Computed values

We ran DFT (PBEsol) on an atomically thin sheet of NbCr2Se6 and found that its density of states within about 0.4 eV of the Fermi level is 0.539 states/eV per atom, its spin polarisation near the Fermi level is 36.22 % and its largest spin moment on one atom is 2.322 μB.
When Te substituting for P (9-fold site) in Pd2P [Cmc21] (25% Te) is calculated with vdW-DF, the density of states within about 0.4 eV of the Fermi level is 0.353 states/eV per atom.
We ran DFT (PBEsol) on a neutral magnesium vacancy in MgGa2Al2 [I4/mmm, No. 139] (45-atom cell) and found that its density of states within about 0.4 eV of the Fermi level is 0.298 states/eV per atom.
When S substituting for Te in ScPd5Te [P4/mmm] (1 in 4) is calculated with HSE06 hybrid DFT, the density of states within about 0.4 eV of the Fermi level is 0.258 states/eV per atom.
When a tantalum-on-niobium substitution in NbMoSeTe3 [P3m1, No. 156] (1 in 4) is calculated with rVV10 (remark: doubtful: a missing or small moment may come from starting with too little spin, or none), the density of states within about 0.4 eV of the Fermi level is 0.579 states/eV per atom, the net spin moment of the cell is 0.000 μB and the largest spin moment on one atom is 0.000 μB.
We ran HSEsol on a neutral oxygen vacancy (next to 2 Rh) in Ba4RhO6 [I4/mmm, No. 139] (33-atom cell) (remark: doubtful: the result may owe much to the strain of another method's geometry) and found that its density of states within about 0.4 eV of the Fermi level is 0.214 states/eV per atom.
When an antimony-on-tungsten substitution (site 1 of 2) in TaW4N5 [Cm, No. 8] (1 in 12) is calculated with r2SCAN+SOC, the density of states within about 0.4 eV of the Fermi level is 0.222 states/eV per atom.
When Ba2Ir2SnSi [P4mm, No. 99] is calculated with DFT (PBEsol), the density of states within about 0.4 eV of the Fermi level is 0.585 states/eV per atom.